DFT results

Calculations on Ti5P6 in Cmmm with MACE-MPA-0 (machine-learned potential) yield a lowest optical phonon at the zone centre (negative if imaginary) of -126.8 cm⁻¹.

With DD-RSH-CAM, we obtain for GeS2 in I-42d ((100) plane strained biaxially by +2%) a calculated smallest direct gap of 4.504 eV.